PET-MAD-S 1.6 (machine-learned potential) predicts that the (001) surface plane of FeSi-type GaPt (5.0 Å slab) has an E_surf of 1.16 J/m^2.

r²SCAN+rVV10 gives the (11-20) surface plane of Au2Sr [P6/mmm, No. 191] (12.0 Å slab) (remark: doubtful: it includes the strain energy of another functional's geometry) an E_surf of 0.97 J/m^2.

PBE predicts that the (001) surface plane of Co2Fe2Ni [C2/m, No. 12] (16.4 Å slab) has an E_surf of 2.55 J/m^2.

PET-OMAD-S (machine-learned potential) gives the (010) surface plane of ordered RhSi0.5Ge0.5 [Pmc21, No. 26] (6.4 Å slab) an E_surf of 2.37 J/m^2.

PBE gives the (010) surface plane of TiW2 [Cmmm, No. 65] (6.7 Å slab) an E_surf of 2.69 J/m^2.

EAM (force field) predicts that the (001) surface plane of Al3Cu2 [Immm, No. 71] (13.9 Å slab) has an E_surf of 1.35 J/m^2.

optB86b-vdW gives the (010) surface plane of CNZr4 [Cmmm, No. 65] (7.7 Å slab) (remark: doubtful: it includes the strain energy of another functional's geometry) an E_surf of 2.19 J/m^2.

PBE gives the (0001) surface of Tl [P63/mmc] (5.6 Å film) an E_surf of 0.32 J/m^2. In experiments on Tl (phase not stated), the mean surface energy is 0.562 J/m² (545 K, in vacuum or argon).

r²SCAN gives the (10-10) surface plane of AuGaZn [P-62m, No. 189] (12.5 Å slab) an E_surf of 0.90 J/m^2.

PBE predicts that the (11-20) surface plane of N2NbV [P3m1, No. 156] (9.3 Å slab) has an E_surf of 1.39 J/m^2.

BLYP predicts that the (11-20) surface of alpha-GeTe [R3m] (6.2 Å film) (remark: doubtful: it includes the strain energy of another functional's geometry) has an E_surf of 0.12 J/m^2.

LDA gives the (11-20) surface plane of ordered Ga0.5Al0.5N [P3m1, No. 156] (7.9 Å slab) (remark: doubtful: it includes the strain energy of another functional's geometry) an E_surf of 2.27 J/m^2.

PBE gives the (001) surface plane of Ge2MnNi2 [Cmcm, No. 63] (5.0 Å slab) an E_surf of 0.93 J/m^2.

PBE predicts that the (100) surface plane of β-Ga2O3 (17.9 Å slab) (remark: doubtful: it includes the strain energy of another functional's geometry) has an E_surf of 0.42 J/m^2.

EAM (force field) gives the (11-20) surface plane of AuPd [R-3m, No. 166] (4.3 Å slab) an E_surf of 1.47 J/m^2.

PBEsol gives the (001) surface plane of Al4Cu [I4/m, No. 87] (5.9 Å slab) an E_surf of 1.11 J/m^2.

PBEsol predicts that the (110) surface plane of GeMoSi [I4mm, No. 107] (11.5 Å slab) has an E_surf of 2.19 J/m^2.

PBEsol predicts that the (010) surface of NiSi [Pmmn] (16.3 Å film) has an E_surf of 1.91 J/m^2.

PET-OMAD-S (machine-learned potential) predicts that the (100) surface plane of B2ScTa [Pmn21, No. 31] (4.7 Å slab) has an E_surf of 2.89 J/m^2.

PET-OMAD-S+D3(BJ) (machine-learned potential) gives the (110) surface of NaLiCl2 [P4/mmm] (13.4 Å film) an E_surf of 0.33 J/m^2.

WC gives the (100) surface plane of Ge2MoSi2W [C2/m, No. 12] (4.0 Å slab) (remark: doubtful: it includes the strain energy of another functional's geometry) an E_surf of 1.89 J/m^2.

CHGNet 0.3.0 (machine-learned potential) predicts that the (001) surface plane of HfOS [P213, No. 198] (5.6 Å slab) has an E_surf of 0.83 J/m^2.

MACE-MPA-0 (machine-learned potential) gives the (11-20) surface of Ag2Cu2Al [R3m] (5.6 Å film) an E_surf of 0.92 J/m^2.

PBEsol predicts that the (11-20) surface of InGaSbAs [P3m1] (6.6 Å film) (remark: doubtful: it includes the strain energy of another functional's geometry) has an E_surf of 0.50 J/m^2.

PBE predicts that the (11-20) surface plane of C4Nb3Zr [R-3m, No. 166] (8.0 Å slab) has an E_surf of 3.04 J/m^2.

MACE-MPA-0 (machine-learned potential) gives the (001) surface plane of ordered Hf0.5Ti0.5O2 [P21, No. 4] (10.1 Å slab) an E_surf of 2.29 J/m^2.

vdW-DF predicts that the (110) surface plane of zinc blende CdTe [F-43m, No. 216] (6.9 Å slab) (remark: doubtful: it includes the strain energy of another functional's geometry) has an E_surf of 0.31 J/m^2.

rev-vdW-DF2 predicts that the (001) surface plane of rock salt NSc (13.5 Å slab) (remark: doubtful: it includes the strain energy of another functional's geometry) has an E_surf of 1.50 J/m^2.

LDA predicts that the (100) surface plane of O2Zr [P42/nmc, No. 137] (9.0 Å slab) (remark: doubtful: it includes the strain energy of another functional's geometry) has an E_surf of 1.74 J/m^2. In the lab, O2Zr (tetragonal, P42/nmc) shows a mean surface energy of 0.9 J/m² (nanostructure, surface enthalpy, nanocrystalline samples, area from XRD crystallite size, oxide melt solution calorimetry).

PBEsol predicts that the (001) surface plane of AuIn2Sb2 [P2/c, No. 13] (11.4 Å slab) has an E_surf of 0.48 J/m^2.

PET-MAD-S 1.6 (machine-learned potential) gives the (11-20) surface plane of ordered SnS0.5Se0.5 [R-3m, No. 166] (8.4 Å slab) an E_surf of 0.12 J/m^2.

optB88-vdW predicts that the (001) surface plane of CoFe2Pd [Cmcm, No. 63] (6.1 Å slab) (remark: doubtful: it includes the strain energy of another functional's geometry) has an E_surf of 2.18 J/m^2.